Simulation summary

(100)-oriented tetragonal PdTi$_{2}$Si$_{2}$ surface (P4/mbm), film 6.2 angstroms in thickness by DFT (PBEsol) -> surface energy 2.28 J/m2
monoclinic Si$_{2}$CN$_{4}$ (Pc), Mg incorporated on the Si sublattice, 1/8 substitution by DFT (PBEsol) (remark: doubtful: it relaxed to a cell whose proportions differ from the given one's by over 8%) -> net spin moment of the cell 2 μB, largest spin moment on one atom 0.208 μB
trigonal Pb$_{2}$SnP$_{2}$Se$_{6}$ (P3) by DFT (PBEsol) (remark: doubtful) -> static permittivity 37.0
tetragonal Ag$_{2}$MgSiS$_{4}$ (I$\bar{4}$2m), neutral Mg antisite on the Si site, supercell of 32 atoms by r2SCAN meta-GGA -> mean outward shift of the defect site's first shell of neighbours 0.259 Å, largest shift of a host atom 0.275 Å
(0001)-oriented hexagonal CuAg$_{3}$ surface (P6$_{3}$/mmc), film 9.1 angstroms in thickness by DFT (PBEsol) -> density of states within about 0.2 eV of the Fermi level 0.222 states/eV per atom
(001)-oriented orthorhombic MgCa$_{2}$O$_{3}$ surface (Immm), film 9.8 angstroms in thickness by HSEsol -> ionization energy 4.16 eV
monoclinic MoNb$_{2}$Ta$_{5}$C$_{8}$ (C2/m), Sc incorporated on the Ta sublattice (site 1 of 4), 1/10 substitution by DFT (PBEsol) (remark: doubtful) -> substitution energy -0.83 eV
triclinic Pb$_{4}$S$_{3}$Se (P$\bar{1}$), neutral Se vacancy, 32-atom supercell, elemental reference states by HSE06 hybrid DFT (remark: doubtful: it includes the strain energy of another functional's geometry) -> defect formation energy 2.46 eV